Calculated properties

With HSE, we obtain for the O-site N dopant in amorphous InGaZnO (In/Ga/Zn = 4/1/1) (at an O site originally bonded to In at 2.04 Å, In at 2.09 Å, In at 2.12 Å) (remark: a learned potential made the glass; not checked against measurements, and a related check on crystals missed; the RPA puts such levels lower in energy; one site in one model) a (+/-) defect level below the bottom of the conduction band of 0.16 eV.

Calculations on the N-for-O substitution in amorphous In-Zn oxide with 5 In to every 1 Zn (at an O site originally bonded to In at 2.05 Å, In at 2.09 Å, In at 2.09 Å) with r²SCAN (remark: a learned potential made the glass; not checked against measurements, and a related check on crystals missed; the RPA puts such levels lower in energy; one site in one model; may include the glass's own relaxation; in a larger cell the conduction band may take its electrons; includes a lasting rearrangement of the glass) yield a (+/-) defect level below the bottom of the conduction band of 0.11 eV.

Calculations on O_i in a-In-Ga-Zn-O (In:Ga:Zn = 5:1:6) (at a site where it rests at charge 0 as a peroxide ion, with O bonded to Zn at 1.97 Å, Zn at 1.99 Å, and O bonded to In at 2.15 Å, In at 2.24 Å) with HSE (remark: a learned potential made the glass; not checked against measurements, and a related check on crystals missed; a single hole may be bound too weakly; one site in one model; includes a lasting rearrangement of the glass; a lower form of another sort isn't counted) yield a (-/2-) defect level below the bottom of the conduction band of 1.32 eV and a (-/2-) defect level above the top of the valence band of 0.90 eV.

Calculations on the N-for-O substitution in amorphous Ga-Zn oxide with 2 Ga to every 1 Zn (at an O site originally bonded to Ga at 1.82 Å, Ga at 1.95 Å, Zn at 1.98 Å) with HSE (remark: a learned potential made the glass; not checked against measurements, and a related check on crystals missed; the RPA puts such levels lower in energy; one site in one model) yield a (+/-) defect level below the bottom of the conduction band of 0.87 eV.

With DD-PBE0, we obtain for H_i in a-In-W-Zn-O (In:W:Zn = 3:1:2) (mean over samples) (remark: a learned potential made the glass; not checked against measurements; single trapped electrons weren't searched, and may be lower in hybrids) a level depth E_C − ε(+1/-1) with each charge at its own most stable site (charge -1 limited to the hydride form) of -0.01 eV and a +1/-1 transition level depth below the conduction band edge, from the global-minimum site of each charge state of 0.44 eV.

Calculations on substitutional F at the O site in amorphous InGaZnO4 quenched at 270 K/ps (at an O site originally bonded to Ga at 1.88 Å, In at 2.18 Å, Ga at 2.22 Å, In at 2.30 Å) with DD-PBE0 (remark: a learned potential made the glass; not checked against measurements; one site in one model; may include the glass's own relaxation; includes a lasting rearrangement of the glass) yield a (+/-) defect level below the bottom of the conduction band of 0.40 eV.

With HISS, we obtain for oxygen vacancy in amorphous In–Ga–Zn–O (In:Ga:Zn = 2:1:1) (mean over sites) (remark: a learned potential made the glass; not checked against measurements; some of its traps are shallow in r2SCAN, and may ionise in a larger cell) a (2+/0) defect level below the bottom of the conduction band of 0.01 eV.

With HSE06 (relaxed in HSE06), we obtain for hydrogen interstitial (H_i) in amorphous In-W oxide with In:W = 5:1 (165-atom sample no. 2) (remark: a learned potential made the glass; not checked against measurements; the RPA puts such levels lower in energy) a level depth E_C − ε(+1/-1) with each charge at its own most stable site (charge -1 limited to the hydride form) of -0.69 eV and a +1/-1 transition level depth below the conduction band edge, from the global-minimum site of each charge state of -0.31 eV.

Calculations on P_i in HfSiO4 (I4_1/amd) with HSE (remark: a lower state may be missing; a charge may not be stable; the carriers may be the host's own; the host's gap may be too narrow; this method missed its lab check) yield a (3-/5-) defect level below the bottom of the conduction band of 0.14 eV.

Calculations on the O-site Cl dopant in amorphous InGaZnO (In/Ga/Zn = 1/3/2) (at an O site originally bonded to Ga at 1.85 Å, In at 2.09 Å, In at 2.09 Å) with DD-PBE0 (remark: a learned potential made the glass; not checked against measurements; one site in one model; one of its charges may have a lower form) yield a (+/-) defect level below the bottom of the conduction band of 0.10 eV.

Calculations on the F-for-O substitution in amorphous In-Ga oxide with 3 In to every 1 Ga (at an O site originally bonded to Ga at 1.82 Å, In at 2.23 Å, In at 2.24 Å) with HISS (remark: a learned potential made the glass; not checked against measurements; one site in one model; one of its charges may have a lower form) yield a (+/-) defect level below the bottom of the conduction band of -1.36 eV.

With HSE, we obtain for an O vacancy in amorphous In-Sn oxide (In:Sn = 9:1) (mean over sites) (remark: a learned potential made the glass; not checked against measurements; the RPA puts such levels lower in energy; some of its traps are shallow in r2SCAN, and may ionise in a larger cell; leaves out sites that trap nothing; at some sites another trap is over 1 eV lower) a (2+/0) defect level below the bottom of the conduction band of -0.98 eV, a +2/0 defect level depth below the conduction band edge (positive = below E_C), after any hop to a lower-energy site in each charge state of -1.12 eV and a +2/0 transition level below the conduction band, with both charges kept at one site of -0.60 eV.

With DD-PBE0, we obtain for an interstitial O2 molecule in amorphous In-Ga oxide (In:Ga = 1:5) (mean over sites beside voids) (remark: a learned potential made the glass; not checked against measurements, and a related check on crystals missed) a (0/2-) defect level below the bottom of the conduction band of 1.37 eV, a (0/-) defect level below the bottom of the conduction band of 1.57 eV and a (-/2-) defect level below the bottom of the conduction band of 1.18 eV.

With HISS, we obtain for an O vacancy in amorphous In-Zn oxide (In:Zn = 1:1) (162-atom sample no. 4) (remark: a learned potential made the glass; not checked against measurements) a +2/0 transition level depth below the conduction band edge, from the global-minimum site of each charge state of -0.05 eV.

With r²SCAN, we obtain for V_O in a-Sn-Zn-O (Sn:Zn = 1:2) (mean over sites) (remark: a learned potential made the glass; not checked against measurements; the RPA puts such levels lower in energy; some of its traps are shallow in r2SCAN, and may ionise in a larger cell) a (2+/0) defect level below the bottom of the conduction band of -0.18 eV, a +2/0 defect level depth below the conduction band edge (positive = below E_C), after any hop to a lower-energy site in each charge state of -0.28 eV and a +2/0 transition level below the conduction band, with both charges kept at one site of -0.04 eV.

Calculations on an O vacancy in amorphous In-Hf-Zn oxide (In:Hf:Zn = 3:1:2) (mean over sites) with HSE06 (relaxed in HSE06) (remark: a learned potential made the glass; not checked against measurements; the RPA puts such levels lower in energy; some of its traps are shallow in r2SCAN, and may ionise in a larger cell; leaves out sites that trap nothing; at some sites another trap is over 1 eV lower) yield a (2+/0) defect level below the bottom of the conduction band of -0.27 eV and a +2/0 transition level below the conduction band, with both charges kept at one site of 0.13 eV.